| Compound | Case | Method | Remark | Result |
|---|---|---|---|---|
| hydroxylated monoclinic HfO2(001) surface bearing 7.6 bridging OH/nm², after 5.7 OH/nm² were substituted by Cl | cell area 1.05 nm² | r2SCAN+rVV10 | from a provisional projection | back-bond strength as mean ICOHP before modification, Hf–O bonds that stay intact at surface Hf bonding to 1 added Cl -4.53 eV; final-state average ICOHP of the unbroken back bonds to O of surface Hf atoms having 1 added Cl neighbors -4.95 eV |
| α-quartz SiO2(0001) with 9.7 geminal silanols per nm², after replacing 3.5 OH per nm² by F | 1.44 nm² cell | r2SCAN+rVV10 | from a provisional projection | back-bond strength as mean ICOHP before modification, Si–O bonds that stay intact at surface Si bonding to 1 added F -8.92 eV; final-state average ICOHP of the unbroken back bonds to O of surface Si atoms having 1 added F neighbors -9.07 eV |